Simulation summary

- monoclinic In$_3$Pd$_7$(010) slab [C2/m, No. 12], slab thickness = 8.2 Å: r2SCAN+SOC (remark: doubtful: it includes the strain energy of another functional's geometry) surface formation energy 1.43 J/m^2
- tetragonal ZnW$_4$Ta$_5$(101) slab [P4/mmm, No. 123], slab thickness = 9.5 Å: DFT-PBEsol surface formation energy 3.51 J/m^2
- KLaFe2O6 [P4/mmm], Mn substituting for Fe, 1 in 8: DFT-HSE06 D(E) averaged from about 0.4 eV below to about 0.4 eV above E$_F$ 0.072 states/eV per atom, near-E$_F$ spin polarization 97.11 %, net magnetic moment of the simulation cell (spin only) 31 Bohr magnetons, maximum spin magnetic moment on a single atom 3.806 Bohr magnetons
- β-thulium disilicate: DFT-HSE06 (remark: not the ground state) net spin moment 0.36 Bohr magnetons per atom